With r2SCAN, we obtain for CaZn4S5 (P3m1, No. 156) a calculated E_gap of 2.29 eV.
With DD-r2SCANH with spin-orbit coupling, we obtain for Ca2MoO5 (C2, No. 5) a calculated E_gap of 5.66 eV.
With HSE06, we obtain for BiScS3 (Pnma, No. 62) a calculated E_gap of 2.16 eV.
With HSE06 with spin-orbit coupling, we obtain for BiCuOTe (P4/nmm) a calculated E_gap of 0.19 eV. Experimentally, it has a band gap of 0.4 eV (approximate value).
With r2SCAN+rVV10, we obtain for HfSnO3 (Amm2, No. 38) a calculated E_gap of 2.35 eV.
With r2SCAN+rVV10, we obtain for La3Cu11 (Immm, No. 71) a calculated E_gap of 0.00 eV.
With HSE06, we obtain for Sc4V2O9 (P-3c1, No. 165) a calculated E_gap of 2.56 eV.
Calculations on Be3As2 (Ia-3) (no spin) with r2SCAN+rVV10 yield a calculated E_gap of 1.03 eV.
With r2SCAN, we obtain for ScRh4In3 (I4/mmm, No. 139) a calculated E_gap of 0.00 eV.
Calculations on La8BiSc7O24 (P-1, No. 2) with HSE06 yield a calculated E_gap of 4.11 eV.
Calculations on Y2Cu2O5 (Pna2_1, No. 33) with r2SCAN+U yield a calculated E_gap of 2.06 eV.
Calculations on TlDyS2 (R-3m, No. 166) with HSE06 (remark: 4f levels left out) yield a calculated E_gap of 2.05 eV.